* solid Os(C7H10)(C6H6) (C7H10 has SMILES CC1=CCCC=C1), molecular crystal, space group P212121, Z = 4 per primitive cell, hypothetical packing taken from the Ru analogue: rev-vdW-DF2 frequency of the lowest optical mode at the Γ point 20 cm-1